DFT results

r2SCAN run on Ge₃Ni₅Pd (space group Amm2, No. 38) finished: mean distance from Ni to its 4 nearest neighbours = 2.441 Å
r2SCAN run on Fe3Co2NiGe3 (space group Amm2) finished: mean distance from Ni to its 4 nearest neighbours = 2.328 Å
r2SCAN run on Co₆Li₂NiZr₆ (space group Immm, No. 71) finished: mean distance from Ni to its 4 nearest neighbours = 2.481 Å
r2SCAN run on Cu₃NiO₄ (space group Fmmm, No. 69) finished: mean distance from Ni to its 4 nearest neighbours = 1.853 Å